First-principles data

HSE06 predicts that an O vacancy near the interface of monoclinic ZrO2(001) on amorphous SiO2 (distance from interface 2 into m-ZrO2: 0.8 Å, site bonded to 2 zirconium atoms) (remark: one site in one model) has a M_tot (spin) for charge state 0 of 0.00 μ_B and a closest Zr–Zr distance across the vacancy at charge 0 of 3.29 Å.

HSE06 predicts that interstitial Si near the interface of Si4O5N2 on Si(001) (1.6 Å deep in the Si from interface 1, bonds to 5 Si at charge +2 vs. 4 Si at charge -1) (remark: one site in one model; the defect moves or rebonds away from this site; its depth differs with its charge) has a M_tot (spin) for charge state +2 of 0.00 μ_B, a d(Si–Si), shortest bond of the Si atom, q = +2 of 2.380 Å and a Q(Si) from IAO analysis, charge state +2 of 0.01 e.

rev-vdW-DF2 on r²SCAN+rVV10 geometries gives single F atom on free-standing 1L h-BN with a 21.8° 5–7 tilt grain boundary and B–B bonds (final site on arrival from beneath the relaxed defect, whose faces are inequivalent and one called upper) a total magnetic moment of 1 μ_B.

HSE06 gives hydrogen interstitial close to the amorphous ZrO2/amorphous Al2O3 interface (0.3 Å deep in the amorphous Al2O3 measured from interface #2, number of bonds: 1 to O for charge +1 e, 2 to Zr for charge -1 e) (remark: one site in one model; its depth differs with its charge) a M_tot (spin) for charge state +1 of 0.00 μ_B, a nearest-neighbor distance of the H atom, to O, charge state +1 of 0.963 Å and a Q(H) from IAO analysis, charge state +1 of 0.40 e.

HSE06 predicts that B on Si's site with added H near the interface of SiO2 on Si0.75Ge0.25(001) strained to Si (3.5 Å into the Si0.75Ge0.25 from interface 1) (remark: one site in one model) has a M_tot (spin) for charge state 0 of 0.00 μ_B.

HSE06 gives C_O with added H near the a-HfO2/a-InGaZn4O7 interface (3.7 Å from interface 1 on the amorphous InGaZn4O7 side) (remark: one site in one model; the passivant doesn't stay bonded at the defect) a M_tot (spin) for charge state +7 of 0.00 μ_B.

HSE06 predicts that N vacancy close to the GaN(0001)/Al2SiO5 interface (3.5-Å depth in GaN relative to interface 2, (000-1) (N-polar) GaN face adjoining Al2SiO5, bonded to 4 Ga atoms) (remark: one site in one model) has a M_tot (spin) for charge state +2 of 1 μ_B, a closest Ga–Ga distance across the vacancy at charge +2 of 3.34 Å and a peak single-atom spin from Hirshfeld population analysis, on Ga, in the +2 charge state of 0.21 μ_B.

HSE06 gives W_Ga with added H near the a-SiO2/a-InGaZnO4 interface (0.3 Å from interface 1 on the amorphous InGaZnO4 side) (remark: one site in one model; the passivant doesn't stay bonded at the defect; its depth differs with its charge) a M_tot (spin) for charge state +3 of 1 μ_B and a peak single-atom spin from Hirshfeld population analysis, on W, in the +3 charge state of 0.76 μ_B.